rSCAN run on WSTe (space group P-3m1) finished: theoretical lowest direct bandgap = 1.665 eV
PBEsol run on Ge2SiN4 (space group P21/m, No. 11) finished: theoretical lowest direct bandgap = 2.558 eV
PBE run on NaInO2 (space group R-3m, No. 166), +0.8% isotropic strain within the (0001) plane finished: strain-induced change in total energy = 1.130 meV atom⁻¹, direction-averaged in-plane stress σ_ip (positive for tension) = 1.956 GPa
PBE run on GaAl5P3As3 (space group Cm, No. 8) finished: hole effective mass (harmonic mean over directions) = 0.259 m_0
WC run on TaNbW2S4Se4 (space group P-6m2, No. 187), (0001) in-plane biaxial strain of +1.6%, no out-of-plane cell relaxation (remark: doubtful: it includes the strain energy of another functional's geometry) finished: strain-induced change in total energy = 3.679 meV atom⁻¹
BLYP run on Ta2O5 (space group Cm, No. 8) finished: heat of formation = -3.00 eV atom⁻¹; vs experiment: Ta2O5 (phase not stated): formation enthalpy -2090 kJ/mol (298 K)
r²SCAN run on Sr2GeSi2O8 (space group P4bm, No. 100) (remark: doubtful: it includes the strain energy of another functional's geometry) finished: heat of formation = -2.89 eV atom⁻¹
WC run on MgCdS2 (space group P3m1, No. 156) finished: theoretical lowest direct bandgap = 1.759 eV
PBE+D3(BJ) run on Sn5S7Se3 (space group P3m1, No. 156) finished: heat of formation = -0.48 eV atom⁻¹
r²SCAN run on GdRuNiSi2 (space group I-4m2, No. 119) finished: density of states N(E) averaged over approximately E_F ± 0.2 eV = 0.445 states/eV per atom, degree of spin polarisation around E_F = 5.73 %, maximum spin magnetic moment on a single atom = 6.834 μB
LDA run on rutile IrO2, -2.25% isotropic strain within the (001) plane finished: density of states N(E) averaged over approximately E_F ± 0.2 eV = 0.422 states/eV per atom, strain-induced change in total energy = 17.76 meV atom⁻¹, direction-averaged in-plane stress σ_ip (positive for tension) = -12.99 GPa
r²SCAN run on LiCoNbO4 (space group P4322) finished: maximum spin magnetic moment on a single atom = 2.640 μB
PBEsol run on CoAu2AgSn4 (space group P2/m, No. 10) finished: shortest Ag–neighbor distance in the first coordination shell = 2.706 Å, largest Ag–ligand distance in the first coordination shell = 2.825 Å
HSE06 run on Cu2InAlO4 (space group P-3m1), +3% biaxial strain in the (10-10) plane, other dimensions held finished: theoretical lowest direct bandgap = 3.024 eV
PBE run on FeRuP (space group Amm2, No. 38), in the FeCoP lattice finished: net magnetization = 0.42 μ_B/atom
LDA run on KRbSn2O3 (space group R-3m, No. 166), (0001) in-plane biaxial strain of +1.6%, no out-of-plane cell relaxation (remark: doubtful) finished: orientationally averaged electronic relative permittivity ε_r,∞ = 5.468
PET-OMat-S+D3(BJ) (machine-learned potential) run on AlB7N8 (space group P-6m2, No. 187), at 6 GPa finished: atomic volume = 8.8 Å³ per atom
PBE run on KInBr2 (space group P-3m1, No. 164) (remark: without LO-TO splitting) finished: highest phonon wavenumber at q = 0 (without LO–TO splitting) = 122 cm⁻¹
PBE+U run on Rb2KMn2O4 (space group Cmcm) finished: net magnetization = 0.78 μ_B/atom
SevenNet-l3i5 (machine-learned potential) run on FeCoNi (space group I4mm) (remark: doubtful: it relaxed to a cell whose proportions differ from the given one's by over 8%) finished: heat of formation = -0.04 eV atom⁻¹
PBEsol run on SrGeCO (space group R3m, No. 160) finished: density of states N(E) averaged over approximately E_F ± 0.2 eV = 1.157 states/eV per atom, Fermi velocity averaged over the Fermi surface = 1.722 10⁵ m/s
PBE+D3(BJ) run on Ga4TeSe3 (space group P3m1, No. 156), +0.5% uniaxial strain parallel to [0001] finished: lowest zone-center optical phonon frequency (negative if imaginary) = 21.99 cm⁻¹
PBEsol run on Sc5InN6 (space group C2/m, No. 12), +3% isotropic strain within the (001) plane finished: hole effective mass (harmonic mean over directions) = 0.543 m_0, direction-averaged in-plane stress σ_ip (positive for tension) = 10.47 GPa
PBEsol run on 4H-Ge, shear strain of +2.25% between the [1-100] and [0001] directions finished: strain-induced change in total energy = 1.346 meV atom⁻¹, shear stress τ = 0.852 GPa